DFT results

## α-cristobalite SiO2(101) with 4.9 Q³ silanols/nm², Cr atom (in ClCrO2; bonded to 2 O and Cl, and to O of the surface) of the adsorbed product of the step O-H* + CrO2Cl2 → O-CrO2Cl* + HCl, areal coverage of 0.61 per square nanometer
r²SCAN+rVV10 results
remark: the product may have lower forms
distance from Cr to its nearest bonded O neighbour: 1.56 Å
maximum bond distance r_max(Cr–O): 1.58 Å
d(Cr–Cl): 2.11 Å
adsorbate–surface Cr–O bond length: 1.71 Å
z − z(top heavy atom of the adsorbate-free surface): 1.2 Å